Compound, Symmetry, Case, Functional, Remark, Result
Ta2NbN3, "P-6, hexagonal", (0001) in-plane biaxial strain of -0.75%, PBEsol, -, volume 11.1 Å^3/atom
ZrNbSe4, P2/m, -3% uniaxial strain along [001], v2-sregTM, -, computed bandgap energy 0.00 eV
Lu4CGa2, "I4/mmm, tetragonal", -, SevenNet-0 (machine-learned potential), without LO-TO splitting, highest Γ-point phonon frequency 429 cm-1
LaRuSbO6, "P312, trigonal", -, CHGNet 0.3.0 (machine-learned potential), -, volume 14.1 Å^3/atom
MoGaOF2, "P4/mmm, tetragonal", -, r2SCAN, doubtful, magnetic moment per atom 0.23 μB/atom
TaCr2MnO8, "Cm, monoclinic", -, PBEsol, -, electronic density of states near the Fermi level (within about 0.4 eV) 0.280 states/eV per atom; spin polarization ratio near the Fermi energy 67.85 %; largest atomic spin magnetic moment 2.744 Bohr magnetons
ordered MoSe1.5Te0.5, "P-1, triclinic", "P-1 site ordering, fraction of unlike pairs = 46%", optB88-vdW, doubtful: it includes the strain energy of another functional's geometry, E_f -0.48 eV per atom
Li2BaSiO4, "I-42m, tetragonal", (100) in-plane biaxial strain of +2%, HSE06, -, electron band mass 0.52 m_e
Ag2HgSiSTe3, "Cm, monoclinic", -, PBEsol, -, electron band mass 0.09 m_e
Ta2CuCo3Ni2, "Cmmm, orthorhombic", -, PBEsol+DMFT, -, computed bandgap energy 0.00 eV
Cd3S2Te, "Cc, monoclinic", -, MACE-MPA-0+D3(BJ) (machine-learned potential), -, volume 28.1 Å^3/atom
Ga3Al2P4As, "R3m, rhombohedral", keeping the In3Al2P4As lattice, PBEsol, -, electron band mass 0.06 m_e
Rb2SnH5F, "I4mm, tetragonal", -, SCAN, -, electron band mass 0.52 m_e
CoPt2Ni3Si6, "P4mm, tetragonal", -0.5% strain applied along the [110] axis, r2SCAN, -, R(589 nm) 51.13 %; index of refraction n for 589 nm light 3.459; optical extinction coefficient at a wavelength of 589 nm 2.903; index of refraction n for 193 nm light 2.036; optical extinction coefficient at a wavelength of 193 nm 2.468
Ba2RhPdSn4, "Amm2, orthorhombic", (100) in-plane biaxial strain of -1.5%, r2SCAN, -, largest Pd–ligand distance in the first coordination shell 2.793 Å; perpendicular strain ε⊥ along the (100) normal 1.588 %
LuAlB2O6, R-3, -, PBEsol, without LO-TO splitting, highest Γ-point phonon frequency 1242 cm-1